Formula, Symmetry, Case, Method, Remark, Result
Sr4Hf3ZrO12, P-1, "P substituting for O (site 6 of 6), 1 in 24", DFT-r2SCAN, doubtful: two programs disagree under PBEsol, substitutional energy 7.92 eV
intermetallic MgTi₅Ni₆, "C2/m, no. 12", "substitutional scandium impurity at the titanium site (site 2 of 3), 1 in 10", rev-vdW-DF2, -, electronic density of states near the Fermi level (within about 0.4 eV) 0.981 states/eV per atom
scandium palladium silicide (Sc₆PdSi₂), "P31m, no. 157", "substitutional germanium impurity at the silicon site, 1 in 6", DFT-PBEsol, "doubtful: the cells may differ in a second way, such as a distortion that only some of them made, so their differences needn't come from the stated change", electronic density of states near the Fermi level (within about 0.4 eV) 1.236 states/eV per atom
rhombohedral perovskite AlLaO₃, -, "substitutional gallium impurity at the aluminum site, 1 in 8", PET-OMat-S+D3(BJ) (machine-learned potential), -, substitutional energy 3.38 eV
V₅B₂C, "I4/mcm, no. 140", "neutral boron-site vacancy, 32-atom cell, from the pure elements", DFT-HSE06, doubtful: it includes the strain energy of another functional's geometry, E_f 3.60 eV
Ba2Ga3Si, P-6m2, "Sb substituting for Si, 1 in 4", DFT-PBEsol, -, electronic density of states near the Fermi level (within about 0.4 eV) 0.533 states/eV per atom
bismuth indium selenide (Bi₃InSe₆), "P2₁/m, no. 11", "(010) surface plane, 4.1 Å film", DFT-HSE06, -, ionization energy 6.06 eV
yttrium platinum nickel carbide (Y₂PtNiC), "P4/mmm, no. 123", "substitutional palladium impurity at the nickel site, 1 in 6", DFT-PBEsol, -, cell parameter a 4.900 Å; length of lattice vector c 3.629 Å; avg. dopant–NN distance (2 neighbors) 1.951 Å; ΔV_atom/V_atom 1.157 %